First-principles data

| Formula | Symmetry | Method | Cell volume per atom [Å^3/atom] |
|---|---|---|---|
| ordered Ba0.5Ca2.5Mg2 | P4/mmm, #123 | r2SCAN meta-GGA | 35.7 |
| Cl4CsOTa | C2, #5 | r²SCAN+rVV10 | 25.6 |
| AcTiTaO6 | C2 | r2SCAN meta-GGA | 13.8 |
| V5As4 | I4/m | r2SCAN meta-GGA | 15.5 |
| Br2GaLa2Si | P3m1, #156 | r²SCAN+rVV10 | 28.1 |
| Ba3O9PbTa2 | P-3m1, #164 | r2SCAN meta-GGA | 15.8 |
| Ba2CoAgN | P4/mmm | r2SCAN meta-GGA | 24.2 |
| Ba13Bi11O36 | P-1, #2 | r2SCAN meta-GGA | 16.7 |
| Ge2MnTi8 | Immm, #71 | r2SCAN meta-GGA | 15.9 |
| O7Pb2Pu2 | Cm, #8 | r²SCAN+U | 16.4 |
| F6RhTl2 | P-3m1, #164 | r2SCAN meta-GGA | 16.1 |
| AlCu2GaY | P4/nmm, #129 | r2SCAN meta-GGA | 16.9 |
| AuCuPd3 | C2/c, #15 | r2SCAN meta-GGA | 14.8 |
| CrK2O12Pu3 | C2/m, #12 | r2SCAN meta-GGA | 16.8 |
| RaSrAl4O8 | Imm2 | r2SCAN meta-GGA | 14.1 |
| AgFPoSr | P4/nmm, #129 | r2SCAN meta-GGA | 24.0 |